DFT results

Formula; Symmetry; System; Functional; Remark; Heat of solution ΔH_sol from the pure element [eV]
BaNb4O6; P4/mmm, #123; isolated Te solute atom; DFT-r2SCAN; "it replaces O; with a chemical potential of -4.53 eV for the replaced atom"; 3.80
Nb3Si2; P4/mbm, #127; isolated Sb solute atom; DFT-r2SCAN; "it replaces Nb; with a chemical potential of -1.0 eV for the replaced atom"; 2.05
CoPt3; Pm-3m, #221; isolated Si solute atom; DFT-r2SCAN; "it replaces Co; with a chemical potential of -0.44 eV for the replaced atom"; -1.03
Ta3B2; P4/mbm, #127; isolated Cu solute atom; DFT-r2SCAN; "it replaces B; with a chemical potential of -1.85 eV for the replaced atom"; 1.03
CoCu2Al7; P4/mnc, #128; isolated Mn solute atom; DFT-r2SCAN; "it replaces Co; with a chemical potential of -1.28 eV for the replaced atom"; -0.39
Mn3B4; Immm, #71; isolated Cu solute atom; DFT-r2SCAN; "it replaces Mn; with a chemical potential of -0.86 eV for the replaced atom"; 1.07
alpha-molybdenum disilicide; I4/mmm, #139; isolated Hf solute atom; DFT-r2SCAN; "it replaces Mo; with a chemical potential of -1.41 eV for the replaced atom"; -0.06
C15 LaNi2; Fd-3m; dilute Mn solute; DFT-r2SCAN; "it replaces La; with a chemical potential of -0.23 eV for the replaced atom"; 0.00
hexagonal Mn3Ge; P63/mmc, #194; isolated Te solute atom; DFT-r2SCAN; "it replaces Ge; with a chemical potential of -0.48 eV for the replaced atom"; 0.76
half-Heusler MnAuSb; -; isolated Al solute atom; DFT-r2SCAN; "it replaces Sb; with a chemical potential of 0.0 eV for the replaced atom"; -0.61
Ni3PtSi4; P21/m, #11; isolated Ga solute atom; DFT-r2SCAN; "it replaces Si; with a chemical potential of -0.31 eV for the replaced atom"; -0.35
HfMn6Ge6; P6/mmm, #191; isolated As solute atom; DFT-r2SCAN; "it replaces Ge; with a chemical potential of 0.0 eV for the replaced atom"; -0.16
Cu7Ag; Fm-3m, #225; isolated Te solute atom; DFT-r2SCAN; "it replaces Cu; with a chemical potential of 0.0 eV for the replaced atom"; 0.72
perovskite calcium ruthenium trioxide; -; isolated Ir solute atom; DFT-r2SCAN; "it replaces Ru; with a chemical potential of -1.4 eV for the replaced atom"; -0.36
ScB9N; R-3m, #166; isolated Ir solute atom; DFT-r2SCAN; "it replaces Sc; with a chemical potential of -3.3 eV for the replaced atom"; 1.97
TiPt8; I4/mmm, #139; isolated Ba solute atom; DFT-r2SCAN; "it replaces Ti; with a chemical potential of -4.39 eV for the replaced atom"; 1.43
Co2Al9; P21/c; dilute Cu solute; DFT-r2SCAN; "it replaces Co; with a chemical potential of -1.56 eV for the replaced atom"; -0.35
ε1-copper germanide; Pmmn, #59; isolated Ir solute atom; DFT-r2SCAN; "it replaces Cu; with a chemical potential of 0.0 eV for the replaced atom"; -0.11
WFeB; Pnma, #62; isolated Cu solute atom; DFT-r2SCAN; "it replaces Fe; with a chemical potential of 0.0 eV for the replaced atom"; 0.94
L12-ordered Cu3Ag; -; isolated Sn solute atom; DFT-r2SCAN; "it replaces Ag; with a chemical potential of 0.0 eV for the replaced atom"; -0.04
FeNi3; I4/mmm, #139; isolated Cu solute atom; DFT-r2SCAN; "it replaces Ni; with a chemical potential of -0.05 eV for the replaced atom"; 0.13
SrNiSn3; I4mm, #107; isolated Rh solute atom; DFT-r2SCAN; "it replaces Ni; with a chemical potential of -0.42 eV for the replaced atom"; -1.23
scandium monogermanide; Cmcm, #63; dilute substitutional boron impurity at the germanium site; DFT-r2SCAN; with a chemical potential of -0.61 eV for the replaced atom; 0.68
Zr3GaC2; P63/mmc, #194; isolated Al solute atom; DFT-r2SCAN; "it replaces Ga; with a chemical potential of -0.84 eV for the replaced atom"; -0.43
Mn2Ge; P63/mmc; dilute Zn solute; DFT-r2SCAN; "it replaces Ge; with a chemical potential of -0.36 eV for the replaced atom"; -0.25
D019 Mn3Ga; P63/mmc, #194; isolated Sn solute atom; DFT-r2SCAN; "it replaces Ga; with a chemical potential of -0.61 eV for the replaced atom"; 0.02
LaB2C2; P4/mbm, #127; dilute substitutional hafnium impurity at the lanthanum site; DFT-r2SCAN; with a chemical potential of -1.74 eV for the replaced atom; 0.84
LaScSb; I4/mmm; dilute P solute; r2SCAN+rVV10; "it replaces Sb; with a chemical potential of -3.01 eV for the replaced atom"; -3.15
Ti3B4; Immm; dilute Rh solute; DFT-r2SCAN; "it replaces Ti; with a chemical potential of -0.26 eV for the replaced atom"; 0.26
triiron silicide; Fm-3m, #225; isolated Zr solute atom; DFT-r2SCAN; "it replaces Fe; with a chemical potential of -0.13 eV for the replaced atom"; 0.74
CaPd2P2; I4/mmm; dilute Fe solute; DFT-r2SCAN; "it replaces Pd; with a chemical potential of -0.71 eV for the replaced atom"; -0.10
Sr3Ir4Ga4; I-43m, #217; isolated Al solute atom; DFT-r2SCAN; "it replaces Ga; with a chemical potential of -1.1 eV for the replaced atom"; -1.23